Relaxed structures from a DFT study of the gas-phase abstraction Rh(EtCp)(chd) + Br → Rh(cyclo[CH2CHCHCHCHCH])(EtCp) + HBr; chd: 1,3-cyclohexadiene

They can include metastable forms and fragments. Learned potentials proposed many of the starting structures.

A free molecule (13 C, 16 H and 1 Rh atoms, doublet), relaxed in ωB97X-D3(BJ):
30
pbc="F F F"
Rh -0.264 0.358 0.514
C 1.701 0.114 -2.713
H 2.137 1.124 -2.754
H 2.114 -0.46 -3.556
H 2.036 -0.357 -1.776
C 0.175 0.161 -2.777
H -0.139 0.627 -3.729
H -0.231 -0.863 -2.79
C -0.468 0.911 -1.641
C 0.033 2.07 -0.978
H 0.992 2.551 -1.164
C -0.922 2.467 0.008
H -0.827 3.317 0.683
C -2.052 1.602 -0.089
H -2.956 1.658 0.517
C -1.765 0.621 -1.084
H -2.43 -0.175 -1.418
C 0.904 0.143 2.288
H 1.467 0.974 2.718
C 1.45 -0.629 1.226
H 2.404 -0.359 0.766
C 0.565 -1.597 0.66
H 0.893 -2.097 -0.258
C -0.339 -2.417 1.568
H 0.184 -3.315 1.958
H -1.193 -2.796 0.984
C -0.843 -1.565 2.706
H -1.7 -1.917 3.289
C -0.259 -0.382 3.017
H -0.67 0.232 3.824

The reactants' complex (1 Br, 13 C, 17 H and 1 Rh atoms, doublet), relaxed in ωB97X-D3(BJ):
32
pbc="F F F"
Rh -0.142 0.226 0.028
C 1.196 0.614 -3.756
H 1.596 1.637 -3.85
H 1.293 0.128 -4.739
H 1.818 0.055 -3.04
C -0.261 0.62 -3.306
H -0.651 -0.41 -3.288
H -0.879 1.183 -4.028
C -0.486 1.23 -1.949
C -1.732 1.218 -1.237
H -2.636 0.702 -1.56
C -1.553 1.915 -0.02
H -2.309 2.075 0.749
C -0.191 2.398 0.014
H 0.255 2.996 0.809
C 0.445 2.022 -1.199
H 1.475 2.235 -1.478
C -0.253 0.194 2.209
H -0.398 1.245 2.47
C -1.278 -0.757 2.682
H -2.247 -0.355 2.992
C -1.032 -2.075 2.732
H -1.816 -2.756 3.08
C 0.254 -2.681 2.25
H 0.055 -3.114 1.255
H 0.538 -3.526 2.899
C 1.421 -1.686 2.145
H 1.953 -1.638 3.114
H 2.148 -2.047 1.404
C 1.015 -0.259 1.841
H 1.835 0.467 1.815
Br 0.569 -1.856 -1.035
